Simulation summary

1. PbTiBa2O6 [Fm-3m, cubic], Y_{Ba} center, substituted fraction x = 1/6: DFT-PBEsol lattice parameter along the a axis 8.268 Å, ΔV_atom/V_atom 0.413 %
2. AlYN2 [R-3m, rhombohedral]: DFT-r2SCAN lattice parameter along the a axis 3.201 Å, lattice parameter c 15.42 Å
3. Al2InScN4 [Pm, monoclinic], C_{N} center (next to 3 Al and 1 In), substituted fraction x = 1/16: DFT-PBE lattice parameter along the a axis 5.407 Å, length of lattice vector b 3.347 Å, lattice parameter c 5.752 Å, doped-site bond distance d_avg, averaged over the 4 nearest neighbours 2.103 Å, ΔV_atom/V_atom 0.943 %
4. TaSbO5 [Pm, monoclinic]: DFT (LDA) lattice parameter along the a axis 3.837 Å, length of lattice vector b 3.813 Å, lattice parameter c 6.692 Å
5. Al2In6N7As [Cm, monoclinic], Ge_{In} center (site 5 of 6), substituted fraction x = 1/12: DFT-PBE lattice parameter along the a axis 24.13 Å, length of lattice vector b 3.490 Å, lattice parameter c 6.131 Å, doped-site bond distance d_avg, averaged over the 4 nearest neighbours 1.944 Å, ΔV_atom/V_atom -1.882 %
6. Ag3CsS2 [C2/m, monoclinic], Cl_{S} center (site 1 of 2), 12.5% Cl doping: DFT-PBEsol lattice parameter along the a axis 15.75 Å, length of lattice vector b 4.217 Å, lattice parameter c 9.097 Å, doped-site bond distance d_avg, averaged over the 4 nearest neighbours 2.922 Å, ΔV_atom/V_atom 1.100 %
7. NaSi2N3 [Cmc21], Cd substituting for Na, 16.7% Cd: DFT-r2SCAN lattice parameter along the a axis 9.477 Å, length of lattice vector b 5.514 Å, lattice parameter c 4.895 Å, doped-site bond distance d_avg, averaged over the 5 nearest neighbours 2.597 Å, ΔV_atom/V_atom 1.270 %
8. In4PAsSb2 [R3m, rhombohedral], Si_{In} center (next to 3 P and 1 Sb), doped with 6.25% silicon and biaxially strained by -0.5% in the (0001) plane: DFT-PBE lattice parameter along the a axis 4.471 Å, lattice parameter c 43.82 Å, doped-site bond distance d_avg, averaged over the 4 nearest neighbours 2.497 Å, ΔV_atom/V_atom -1.045 %
9. Rh3Hf [Pm-3m, cubic]: DFT-PBE lattice parameter along the a axis 3.946 Å [observed: a = 3.916 Å (Cu3Au type)]
10. InGa2P3 [I-4m2]: DFT-r2SCAN lattice parameter along the a axis 3.950 Å, lattice parameter c 16.91 Å
11. Hg2AsI [R3m, rhombohedral], Te_{I} center, substituted fraction x = 1/7: DFT (LDA) lattice parameter along the a axis 4.412 Å, lattice parameter c 22.35 Å, doped-site bond distance d_avg, averaged over the 4 nearest neighbours 2.831 Å, ΔV_atom/V_atom -1.010 %
12. AlGa2As2Sb [Pmn2_1, orthorhombic], Ge_{Sb} center, substituted fraction x = 1/4: DFT-PBEsol lattice parameter along the a axis 4.018 Å, length of lattice vector b 12.31 Å, lattice parameter c 5.867 Å, doped-site bond distance d_avg, averaged over the 4 nearest neighbours 2.469 Å, ΔV_atom/V_atom -1.881 %